pristine (0001) facet of α-phase Al2O3, C atom (in C4H10Ga; bonded to 3 H and C; C-C 1.53 Å) of reacted GaEt3 (split into C4H10Ga (on Al and O) and C2H5 (on Al)), adsorption density 0.73 nm⁻² | HSE06 ΔSCF on r2SCAN+rVV10 geometries (remark: its lab check passed, but had no case like this; other products may be lower) | C 1s XPS peak position on a binding-energy scale zeroed at the adsorbate-free surface's vacuum level and calibrated with one measured line 290.98 eV
(113) twin boundary in C54 TiSi2 decorated with O interstitials, 1.4 solute atoms per nm², with a the shortest axis and c the longest | r2SCAN (remark: not checked against measurements) | segregation energy at the most favourable site relative to the corresponding bulk TiSi2 site, negative if bound -2.10 eV